Simulation summary

Zr₂Al₂O₇ with an amorphous structure, one Ar atom, at one cell's bottleneck, in a ring of 1 Al, 4 Zr and 5 O atoms, centred 1.73 Å from the nearest atom of the undisturbed glass, closest contact Ar to O 2.38 Å by r²SCAN+rVV10 (remark: not checked against measurements; a learned potential made the glass; bonds of the glass change; a lower path may be missing) → barrier to permeation (highest point of the easiest path through the glass, relative to the free gas) 5.23 eV, barrier to diffusion (highest point of the easiest path through the glass, relative to the lowest site) 3.94 eV, zero-point correction to the barrier to permeation 0.04 eV